When PbSnSTe (112̄0) [R3m] (8.8 Å slab) is calculated with LDA, the surface energy is 0.38 J/m2.

When SnSi₂CGe₂ (010) [Cm] (7.4 Å slab) is calculated with PBE+D3(BJ) (remark: doubtful: it includes the strain energy of another functional's geometry), the surface energy is 0.87 J/m2.

We ran PBE on Cd₂AsCl (112̄0) [P3m1] (9.0 Å slab) and found that its surface energy is 0.09 J/m2.

We ran r2SCAN on MgZnSe₂ (112̄0) [R3m] (4.1 Å slab) and found that its surface energy is 0.39 J/m2.

We ran PET-OMAD-S (machine-learned potential) on GeSi₂C₂Sn (100) [I4̄m2] (7.0 Å slab) and found that its surface energy is 1.40 J/m2.

We ran PET-OMat-S (machine-learned potential) on thortveitite-type Mg₂As₂O₇ (110) (10.2 Å slab) and found that its surface energy is 0.46 J/m2.

We ran SevenNet-l3i5 (machine-learned potential) on the (001) surface of NbS2 [P42/mnm] (4.9 Å film) and found that its surface energy is 0.78 J/m2.

We ran MACE-MPA-0 (machine-learned potential) on In₂AsSb (100) [Pmn2₁] (4.5 Å slab) and found that its surface energy is 0.35 J/m2.